Computed values

Calculations on Mn2MoNiO6 (R3) with PBEsol (remark: doubtful) yield a density of states within about 0.2 eV of the Fermi level of 0.541 states/eV per atom, a spin polarisation near the Fermi level of -12.56 % and a largest spin moment on one atom of 3.573 μB.

With r2SCAN, we obtain for AgGa5Ru4 (P4/mmm) a density of states within about 0.2 eV of the Fermi level of 0.550 states/eV per atom.

With HSE06, we obtain for Al4AsN2Sb (Pmm2) a density of states within about 0.2 eV of the Fermi level of 0.135 states/eV per atom.

With r2SCAN, we obtain for Co3NiCu2 (P4mm) (+0.5% biaxial strain in the (001) plane) a density of states within about 0.2 eV of the Fermi level of 0.650 states/eV per atom, a spin polarisation near the Fermi level of -58.26 %, a largest spin moment on one atom of 1.934 μB, an energy relative to the unstrained cell of 0.392 meV/atom and a mean in-plane stress, positive in tension of 1.234 GPa.

Calculations on Ge3SiTaW (C2) (on the lattice of WHfSiGe3) with PBEsol yield a density of states within about 0.2 eV of the Fermi level of 0.491 states/eV per atom.

With PBEsol, we obtain for Co4ZnSi3 (R3) (-0.8% biaxial strain in the (0001) plane) a density of states within about 0.2 eV of the Fermi level of 0.688 states/eV per atom, a spin polarisation near the Fermi level of -15.03 %, a largest spin moment on one atom of 0.409 μB, an energy relative to the unstrained cell of 1.869 meV/atom and a mean in-plane stress, positive in tension of -3.180 GPa.

Calculations on C5HfNbTa2Zr (Imm2) (+1.5% biaxial strain in the (001) plane) with PBEsol yield a density of states within about 0.2 eV of the Fermi level of 0.317 states/eV per atom, an energy relative to the unstrained cell of 9.972 meV/atom and a mean in-plane stress, positive in tension of 9.018 GPa.

With r2SCAN, we obtain for MoO6V2 (P-31m) (+2.4% biaxial strain in the (0001) plane) a density of states within about 0.2 eV of the Fermi level of 0.310 states/eV per atom, a spin polarisation near the Fermi level of 100 %, a largest spin moment on one atom of 1.496 μB, an energy relative to the unstrained cell of 12.70 meV/atom and a mean in-plane stress, positive in tension of 8.610 GPa.

Calculations on Ag3Rh2Sc3 (P-62m) (on the lattice of Sc3Co2Ag3) with r2SCAN yield a density of states within about 0.2 eV of the Fermi level of 0.519 states/eV per atom.

With rev-vdW-DF2, we obtain for AlGaLaZn2 (Imm2) a density of states within about 0.2 eV of the Fermi level of 0.301 states/eV per atom.

With r2SCAN, we obtain for FeMg2NPd (P4/mmm) a density of states within about 0.2 eV of the Fermi level of 0.377 states/eV per atom, a spin polarisation near the Fermi level of -55.55 % and a largest spin moment on one atom of 2.540 μB.

Calculations on L12-ordered Au3Cu (+2% biaxial strain in the (111) plane) with HSE06 (remark: doubtful) yield a density of states within about 0.2 eV of the Fermi level of 0.235 states/eV per atom and a mean Fermi velocity of 11.43 10⁵ m/s.

Calculations on MnP-type iridium monosilicide (+1.5% biaxial strain in the (001) plane, other dimensions held) with BLYP yield a density of states within about 0.2 eV of the Fermi level of 0.477 states/eV per atom.

Calculations on InY4Zn3 (R-3m) (-2% biaxial strain in the (11-20) plane) with r2SCAN yield a density of states within about 0.2 eV of the Fermi level of 0.785 states/eV per atom, an energy relative to the unstrained cell of 8.866 meV/atom and a mean in-plane stress, positive in tension of -2.980 GPa.

Calculations on BaCrF6 (Fm-3m) (on the lattice of SrCrF6) with PBEsol yield a density of states within about 0.2 eV of the Fermi level of 0.959 states/eV per atom, a spin polarisation near the Fermi level of 100 % and a largest spin moment on one atom of 1.653 μB.

With PBEsol, we obtain for Ag2Al (Cmmm) (+1% uniaxial strain along [010]) a density of states within about 0.2 eV of the Fermi level of 0.255 states/eV per atom.

With PBEsol, we obtain for MnAu5 (C2/m) a density of states within about 0.2 eV of the Fermi level of 0.377 states/eV per atom, a spin polarisation near the Fermi level of -24.48 % and a largest spin moment on one atom of 3.975 μB.

With r2SCAN, we obtain for CuGe2MnSr (I-4m2) a density of states within about 0.2 eV of the Fermi level of 0.237 states/eV per atom, a spin polarisation near the Fermi level of 37.19 %, a shear modulus (Hill average) of 49.44 GPa, a Young's modulus (Hill average) of 120.8 GPa, an elastic constant C11 of 149.2 GPa and an elastic constant C12 of 22.42 GPa.

With HSE06, we obtain for CLa2NNi4Sb2 (C2/m) (+1.5% uniaxial strain along [010], other dimensions held) a density of states within about 0.2 eV of the Fermi level of 0.391 states/eV per atom, an energy relative to the unstrained cell of 2.214 meV/atom and a uniaxial stress, positive in tension of 2.841 GPa.

Calculations on MoSi2W3 (Fmm2) (+1% uniaxial strain along [100]) with r2SCAN yield a density of states within about 0.2 eV of the Fermi level of 0.590 states/eV per atom, an energy relative to the unstrained cell of 1.530 meV/atom and a uniaxial stress, positive in tension of 3.295 GPa.

Calculations on rock salt tantalum mononitride (at 7.5 GPa) with LAK yield a density of states within about 0.2 eV of the Fermi level of 0.398 states/eV per atom and a mean Fermi velocity of 10.21 10⁵ m/s.

Calculations on RbCuAlF6 (P312) with LDA (remark: doubtful: the average over energy may be far from the value at the Fermi level itself, and can even change the other way) yield a density of states within about 0.2 eV of the Fermi level of 0.580 states/eV per atom.

Calculations on Fe2Pd3PtRe4 (P4mm) (on the lattice of Re4Fe2PtNi3) with r2SCAN yield a density of states within about 0.2 eV of the Fermi level of 0.771 states/eV per atom, a spin polarisation near the Fermi level of 4.12 % and a largest spin moment on one atom of 2.141 μB.

Calculations on AgAuBa2In (Imm2) with r2SCAN yield a density of states within about 0.2 eV of the Fermi level of 0.651 states/eV per atom.

With MN12-L, we obtain for MgAu2Ga (P63/mmc) a density of states within about 0.2 eV of the Fermi level of 0.221 states/eV per atom.

Calculations on δ-AuSn (+1.5% uniaxial strain along [0001]) with TASK yield a density of states within about 0.2 eV of the Fermi level of 0.297 states/eV per atom and a mean Fermi velocity of 12.99 10⁵ m/s.

Calculations on Cd3MgO4 (Pmmm) (+3% biaxial strain in the (001) plane) with TPSS yield a density of states within about 0.2 eV of the Fermi level of 0.072 states/eV per atom.

Calculations on Ag5Pd4 (Immm) (-1.5% biaxial strain in the (100) plane) with r2SCAN+D3(BJ)-ATM yield a density of states within about 0.2 eV of the Fermi level of 0.351 states/eV per atom.

Calculations on AsBiLu4Sb2 (P2/m) with MS-B86bl yield a density of states within about 0.2 eV of the Fermi level of 0.140 states/eV per atom.

With r2SCAN-L, we obtain for MoS4Ta (P-6m2) (-1% uniaxial strain along [0001]) a density of states within about 0.2 eV of the Fermi level of 0.413 states/eV per atom.

With HSE06, we obtain for AsBi2PSc4 (P2/m) (-3% biaxial strain in the (010) plane, other dimensions held) a density of states within about 0.2 eV of the Fermi level of 0.153 states/eV per atom.

With LDA, we obtain for platinum carbide (R-3m) (on the lattice of PtB) a density of states within about 0.2 eV of the Fermi level of 0.401 states/eV per atom and a mean Fermi velocity of 5.200 10⁵ m/s.